DFT results

When an O atom (bonded to 2 Ga; 1.95 Å from the defect) at interstitial H (charge +1; as a hydroxyl; nearest metals Ga at 2.6 Å, Zn at 2.6 Å, Ga at 2.6 Å, Ga at 2.9 Å and Ga at 3.3 Å) in non-crystalline In–Ga–Zn oxide with [In]:[Ga]:[Zn] = 2:3:1 is calculated with HSE06 on r²SCAN geometries (remark: such values missed their lab check; a learned potential made the glass; the sign means little, as η is near 1), the ¹⁷O NMR quadrupolar coupling parameter C_Q is -5.09 MHz.
When an O atom (bonded to 3 In and 1 Ga; 3.40 Å from the defect) at an O vacancy (charge +2; the missing O was bonded to 3 In; nearest metals In at 1.7 Å, In at 2.3 Å, In at 2.4 Å, In at 3.1 Å and In at 3.3 Å) in non-crystalline In–Ga–Zn oxide with [In]:[Ga]:[Zn] = 10:1:1 is calculated with r2SCAN meta-GGA (remark: such values missed their lab check; a learned potential made the glass; includes a lasting rearrangement of the glass), the ¹⁷O NMR quadrupolar coupling parameter C_Q is -2.27 MHz and the electric field gradient asymmetry parameter is 0.89.